DFT results

At the r2SCAN on r2SCAN+rVV10 geometries level, an O atom (in C5H13OSi; bonded to C and Si; accepting 2 H bonds from O) of the adsorbed product of the step O-SiMe2(NMe2)* + iPrOH → O-SiMe2(OiPr)* + HNMe2 (earlier: SiMe2(NMe2)2 binds at O-H and loses NMe2 as HNMe2) on α-cristobalite SiO2(101) surface with 4.9 single silanol groups per nm² (adsorbate coverage of 0.61 per nm²) (remark: the product may have lower forms) shows a Bader charge on O in the ground state of -1.38 e, a Bader charge of O with the core hole (hole charge included) of -0.80 e and a gain in QTAIM electron population of the adsorbate due to the core hole (exaggerates the charge transfer) of 0.11.
At the RPBE on r2SCAN+rVV10 geometries level, one Na atom on suspended single-layer 1H-MoS2 with a pair of neighbouring V_S in the upper face (remark: not checked against measurements) shows a permeation barrier through the sheet from the upper side, relative to the adsorption site where the atom lands of 6.73 eV and an activation energy for passing through the sheet from below, starting from the landing site of 6.48 eV.
According to DFT-PBEsol, the (31-40) 180° domain wall in wurtzite AgI (stepped IDB* (a kink each 3½ cells), propagating through movement of those kinks) (remark: not checked against measurements; a lower form on the path isn't counted) has a domain wall energy of 16.7 mJ/m² and an energy barrier for domain-wall motion by one step, per unit area of 21.1 mJ/m².
According to ωB97X-D3(BJ), gaseous CrO2H2⁻ (doublet, anion of: dihydridodioxochromium) has a center–ligand internuclear distance R(Cr–O) of 1.589 Å, a center–ligand internuclear distance R(Cr–H) of 1.601 Å, a H-Cr-H bond angle of 94 deg, a min ∠H-Cr-O of 108 deg, a largest ∠H–Cr–O of 109 deg and an O-Cr-O bond angle of 125 deg.
At the a collision-limit estimate on r2SCAN-D4//PBE0-D3(BJ) level, the gas-phase reaction [Y(SMe)3]2 → 2 Y(SMe)3 (remark: not checked against measurements) shows a log10 of the upper limit to the high-pressure-limit rate constant (s⁻¹) at 200 °C of -11.9, a log10 of the upper limit to the high-pressure-limit rate constant (s⁻¹) at 300 °C of -6.4 and a log10 of the upper limit to the high-pressure-limit rate constant (s⁻¹) at 400 °C of -2.6.
At the DFT-PBEsol level, LiLaGe2 in Pnma, No. 62 (geometry optimized at the r²SCAN level, axis convention b < a < c) shows a vF (Fermi-surface average) of 3.88 ×10⁵ m/s.
At the DFT-r2SCAN level, substitutional Hg on the Hf site in monoclinic hafnia in P2_1/c, No. 14 (global-minimum configuration found for each charge state) (remark: not checked against measurements) shows a relaxation volume for q = -1, EF at the VBM of 8.6 Å^3 and a V_rel (q = -1, EF = CBM) of 7.7 Å^3.
According to transition-state theory on HSE06-D3(BJ)//r2SCAN+rVV10, the reaction GeH3* → GeH* + H2(g) (elimination from an adsorbed fragment; the group's H leaves with one of its own H atoms) at the two atoms of one dimer (Ge-GeH3 and Ge-H) on otherwise hydrogen-terminated Ge(001) 2x1 surface (cell cross-section 2.56 nm² parallel to the surface) (remark: not checked against measurements; a higher saddle may lie on the way; the surface rearranged as it relaxed) has a log10 of the rate constant in s⁻¹ at 300 °C of -1.7, a log10 of the rate constant in s⁻¹ at 400 °C of 0.5 and a log10 of the rate constant in s⁻¹ at 500 °C of 2.1.
According to DFT-r2SCAN, an O atom (bonded to 1 In and 3 Zn; to 1 In and 2 Zn without the defect; 2.60 Å from the defect) at interstitial H (charge -1; as H on metal; nearest metals Zn at 1.7 Å, In at 1.9 Å, Zn at 2.3 Å, Zn at 2.9 Å and Ga at 3.1 Å) in amorphous In-Ga-Zn-O (In:Ga:Zn = 1:1:2) (remark: not checked against measurements; a learned potential made the glass; usually not the lowest form at this charge; includes a lasting rearrangement of the glass; without the cell's charged background, about 0.2 eV higher per unit of positive charge; with the core hole its sign may differ) has an initial-state O 1s core-level binding energy shift relative to the O average in the defect-free film of -0.16 eV and an O 1s BE shift (initial state only, same atom, defective minus pristine) of 0.31 eV.
At the RPBE//rev-vdW-DF2 level, SiCl3CH2CHCH2(ads) → CH2CHCH2(ads) + SiCl3(ads) on RhSi(011) with Si termination, MnP structure type, axes b < a < c shows a transition-state level on the energy profile, with the gas-phase reactant as zero of 1.53 eV.
According to DFT-HSE06, a defect pair of an As vacancy defect and a Ga vacancy defect in gallium arsenide (charge +1, spin 1/2, about Cs symmetry, nucleus: Ga with 4 As at 2.44 to 2.50 Å, 5.91 Å from the atom with the most spin, mean of 2 alike) (remark: sensitive to the k-mesh; the isotropic part lacks core polarization) has a principal value of A(⁶⁹Ga) closest to zero of 39.2 MHz, a ⁶⁹Ga A-tensor eigenvalue of intermediate magnitude of 39.9 MHz and a largest-magnitude principal value of the ⁶⁹Ga hyperfine tensor of 60.4 MHz.
According to optB88-vdW//rev-vdW-DF2, CoCp2 adsorbed on Co/Si-terminated CoSi(100) precovered with 20.5 Co per nm² (1.56 nm² of surface per periodic cell) (remark: the same calculation in rev-vdW-DF2 missed its lab check on clean surfaces; it may split as it lands) has a ΔE_ads (negative for stable adsorption) of -1.73 eV and a ΔΔE_ads vs. clean surface (positive = weaker binding) of -0.32 eV.
According to rev-vdW-DF2, Pd_W in free-standing monolayer 2H-WSe2 (remark: a lower bound, as the guest's own compounds aren't counted; not checked against measurements) has a formation energy at q = 0 under tungsten-rich conditions with face-centered cubic palladium as the Pd source of 3.60 eV and a formation energy at q = 0 under selenium-rich conditions with face-centered cubic palladium as the Pd source of 2.11 eV.
At the ωB97M-V//ωB97X-D3(BJ) level, the gas-phase reaction between Si(OCH3)4 and atomic H yielding Si(OCH2)(OCH3)3 and H2 by abstraction shows an Eckart transmission coefficient for the highest-energy transition state at 100 °C of 3.9, an Eckart transmission coefficient for the highest-energy transition state at 200 °C of 2.3, an Eckart transmission coefficient for the highest-energy transition state at 300 °C of 1.8 and an Eckart transmission coefficient for the highest-energy transition state at 400 °C of 1.5.
At the LAK on r2SCAN geometries level, an In atom (neighbours O at 2.05, 2.09, 2.12 and 2.17 Å; nearest metal Ga at 3.00 Å; 2.14 Å from the defect) with the most spin in its sphere at an O vacancy (charge +1; the missing O was bonded to 3 In and 1 Ga; nearest metals Ga at 2.1 Å, In at 2.1 Å, In at 2.3 Å, In at 2.5 Å and Ga at 3.3 Å) in indium gallium oxide (amorphous, 1 In per 1 Ga) (remark: not checked against measurements; a learned potential made the glass; the isotropic part lacks core polarization; this form is never the stable one in HSE06) shows an isotropic part of the ¹¹⁵In hyperfine tensor of 2234 MHz, an A_min(¹¹⁵In) (hyperfine principal value of smallest magnitude) of 2151 MHz, a middle eigenvalue of the In-115 hyperfine matrix (ordered by magnitude) of 2158 MHz and a largest-magnitude eigenvalue of the In-115 hyperfine matrix of 2392 MHz.
According to DFT-r2SCAN, an In atom (bonded to 5 O; to 6 O without the defect; 3.08 Å from the defect) at interstitial H (charge +1; as a hydroxyl; nearest metals Ga at 2.3 Å, Ga at 2.4 Å, Ga at 2.5 Å, In at 3.1 Å and In at 3.2 Å) in indium gallium oxide (amorphous, 1 In per 5 Ga) (remark: such values missed their lab check, which had only other elements; a learned potential made the glass) has a ¹¹⁵In quadrupolar coupling constant C_Q of -355 MHz and a quadrupole asymmetry parameter η of 0.33.
At the harmonic transition-state theory on RPBE//rev-vdW-DF2 level, the reaction MoH(Cp)* → Mo(Cp)* + H* on Mo(110) shows a lg(k_fwd/s⁻¹) at 200 °C of 9.6, a lg(k_fwd/s⁻¹) at 300 °C of 10.2, a lg(k_fwd/s⁻¹) at 400 °C of 10.6 and a log10 of the reverse rate coefficient in s⁻¹ per surface site at 300 °C, for unit coverages of the reacting species of 10.7.
At the DFT-PBEsol level, the band of the Si-H stretch of SiH bonded to three Si (the higher in wavenumber of 2 such; one mode per cell) at the reacting site after the step Si-H* + SiMe3(NMe2) → Si-SiMe3* + HNMe2 on H-terminated Si(110) (one H per surface Si atom) (cell covering 1.3 square nanometres) (remark: the product may have lower forms) shows a harmonic frequency ω of 2136 1/cm.
According to RPBE//rev-vdW-DF2, CCCCC(a) → CCCC(a) + C(a) on the rhodium (111) surface has an activation energy from the adsorbed reactant of 1.14 eV.
According to RPBE//r2SCAN+rVV10, the reaction OH(surface) + 1/2 F2(g) → F(surface) + 1/2 O2(g) + 1/2 H2(g) on hydroxylated wz-ZnO(0001) with a bridging OH density of 5.6 nm⁻², after 3.7 nm⁻² of the OH were replaced by F (simulation cell with a 1.08 nm² cross-section parallel to the surface) (remark: not checked against measurements; the polar slab has an unscreened field) has a ΔEr averaged over coverage from 0 to this value of -0.81 eV.
At the DFT-r2SCAN level, a Ga atom (bonded to 4 O; to 5 O without the defect; 2.42 Å from the defect) at an O vacancy holding one H (charge -1; as H on metal; the missing O was bonded to 3 Ga and 1 Zn; nearest metals Ga at 2.0 Å, Ga at 2.2 Å, Ga at 2.4 Å, Zn at 2.4 Å and Ga at 3.0 Å) in amorphous In-Ga-Zn-O (In:Ga:Zn = 1:3:2) (remark: not checked against measurements; a learned potential made the glass; it may ionize in a larger cell; metals trap two of the electrons, and in HSE06 such forms are almost never as stable as charge +1; includes a lasting rearrangement of the glass; without the cell's charged background, about 0.2 eV higher per unit of positive charge; with the core hole its sign may differ) shows an initial-state Ga 1s core-level binding energy shift relative to the Ga average in the defect-free film of 0.16 eV and a Ga 1s BE shift (initial state only, same atom, defective minus pristine) of 0.15 eV.
At the ωB97M-V/C-PCM//B3LYP-D4 level, Si nitride Si-N bond cleavage by OH⁻ (Si(NH2)3-NHSi(OH)3 cluster, aqueous phase) (3 extra explicit H2O, [etchant] = 1 M, associative pathway) (remark: this method missed its lab check; the change with temperature is unreliable; ωB97M-V's Si-N barriers are far below those from measured etch rates) shows a log₁₀(k_TST/s⁻¹) per bond (80 °C, [etchant] = 1 M) of 3.2.
According to DFT-r2SCAN, HfO2 (polar orthorhombic Pca2₁) doped with Mg on 6.25% of the cation sublattice and charge-balanced by vacancies on 3.12% of O sites (ε_biax = 0%, (111) film, one Hf30Mg2O62 SQS, monodomain, axes: 1 long, 3 along P (P = 0 in fluorite)) (remark: not checked against measurements) has an elastic stiffness C44 of 81 GPa, an elastic stiffness C55 of 80 GPa and an elastic stiffness C66 of 109 GPa.
At the HSE06 + one-dimensional multiphonon theory level, substitutional Mn on the Ga site in IGZO in P2/m, No. 10 (ordered cation arrangement, net magnetization 3 μB (q = +1), 4 μB (q = 0)) (remark: other routes probably dominate; such values missed their lab check badly, and real capture can be far faster) shows a direct multiphonon electron capture cross-section at 300 K, charge state +1 of 3e-16 cm², a direct multiphonon electron capture cross-section at 150 K, charge state +1 of 3.3e-16 cm², a direct multiphonon electron capture cross-section at 450 K, charge state +1 of 2.9e-16 cm², an electron capture coefficient Cn at 300 K by direct multiphonon capture, initial charge state +1 of 7e-09 cm³/s, an activation energy of the electron capture cross-section near 300 K, charge state +1 of 0.00 eV and a σp (direct multiphonon, 300 K, q = 0) of 1.7e-17 cm².